Calculated properties

compound; space group; system; theory; result
ordered Si0.5Ge0.5O2; I41md, #109; -; HSE06@PBE; theoretical energy band gap 5.01 eV
ordered Sc0.25In0.25Al0.5N; P2/m, #10; [001], [010] shear strain component = +3.6%; PBEsol; "energy difference ΔE with respect to the unstrained lattice 6.952 meV atom⁻¹; τ 6.128 GPa"
PtHfS2Te2; -; atomically thin sheet, uniaxial Δa/a0 = +0.75%, with a the shortest lattice vector; PBE; "energy difference ΔE with respect to the unstrained lattice 0.410 meV atom⁻¹; 2D uniaxial stress σ (positive in tension) 0.442 N/m"
Lu4PN3; Pm-3m, #221; -; PET-MAD-S 1.6 (machine-learned potential); lowest optical-branch frequency at the BZ center (negative for an imaginary mode) 73.10 cm^-1